Calculated properties

Cs2Rb6K6Si4Te3F24 in #166 by HSE → theoretical band gap 2.98 eV